[r2SCAN] LiNbMoO6 (P-4): formation energy per atom = -2.49 eV atom⁻¹
[PBE] Ba2YOsO6 (Fm-3m): density = 7.23 g/cm^3, energy relative to competing phases = -49 meV/atom, cohesive energy Ec = 6.00 eV atom⁻¹
[r2SCAN+rVV10] SbO2F (C2/m): density = 5.66 g/cm^3, energy relative to competing phases = 64 meV/atom, cohesive energy Ec = 4.07 eV atom⁻¹
[HSE06] Ru2ZrSi (Fm-3m): calculated smallest direct gap = 1.02 eV